Formula; Space group; System; Theory; Energy relative to the unstrained cell [meV/atom]; Mean in-plane stress, positive in tension [GPa]
GeBi₂Sb₂Te₇; P3m1; -2.4% (0001) biaxial strain, out-of-plane dimension fixed; rev-vdW-DF2; 11.69; -2.527